| Compound | Symmetry | Case | Theory | Result |
|---|---|---|---|---|
| InSb5Al2N8 | No. 119 | with the lattice vectors of InGa5Al2N8 | DFT (PBEsol) | mean density of states in a window of roughly ±0.4 eV centred on E_F 0.289 states/eV per atom |
| Mn3Co6Ga2Ge | P-3m1 | - | DFT (PBEsol) | mean density of states in a window of roughly ±0.4 eV centred on E_F 0.511 states/eV per atom; largest on-site spin moment 2.764 μB |